PBE+D3(BJ) run on SbVCl4I4 (Pmmm) finished: density of states within about 0.2 eV of the Fermi level = 0.386 states/eV per atom, spin polarisation near the Fermi level = 34.42 %, largest spin moment on one atom = 1.045 μB